{"compound": "Cd2MnTe3", "space_group": "P63mc, #186", "method": "HSE", "remark": "not the ground state", "magnetic moment [μB/atom]": 0.83}
{"compound": "AgGa4AlS8", "space_group": "P-42m", "system": "on the lattice of AgGa4AlSe8", "method": "HSE", "average nearest-neighbour interatomic distance [Å]": 2.328, "mean distance d_avg of the 3 nearest atoms from the S site [Å]": 2.403}
{"compound": "Sb5AlN3P3", "space_group": "P3m1, #156", "method": "DFT-LDA", "remark": "doubtful: it relaxed to a cell whose proportions differ from the given one's by over 8%", "volume [Å3/atom]": 22.3}
{"compound": "In6P3AsSb2", "space_group": "P3m1, #156", "method": "PET-OMAD-S (machine-learned potential)", "volume [Å3/atom]": 28.8}
{"compound": "Cd2HfSnO6", "space_group": "R3, #146", "system": "under biaxial strain of +3% in the (0001) plane", "method": "TM", "strain energy per atom [meV per atom]": 21.30, "average of the two in-plane principal stresses (tension taken as positive) [GPa]": 9.164}
{"compound": "ZrRuAg2", "space_group": "I4/mmm", "method": "GGA-PBEsol", "volume [Å3/atom]": 16.5}
{"compound": "Au2SnGeAs2", "space_group": "P1, #1", "method": "r²SCAN", "remark": "doubtful: the gap is so narrow that the bands may be crossed or inverted", "theoretical band-gap energy [eV]": 0.10}
{"compound": "Na2YAuI5Br", "space_group": "P1, #1", "method": "GGA-PBEsol", "K0 [GPa]": 12}